Task: estimate the a mean-field microkinetic model on r2SCAN+rVV10//rev-vdW-DF2 (worse than guessing on published processes) result for thermal ALD of Mo on Mo(110) from Mo(C6H6)(CO)3, then (CH3)2NNH2 (doses: 10 Pa for 2 s then 100 Pa for 10 s, with 5 s purges) (remark: this model missed its lab check; the model has no sink for the precursor's carbon, so any that stays limits growth; no growth of Mo, with solid MoC favoured; that may be false, as this functional puts deposition too far uphill; the lack of growth may be false, as a ligand can't leave in the model).
Answer: net Mo deposition per ALD cycle at 100 °C 0.00 atoms/nm²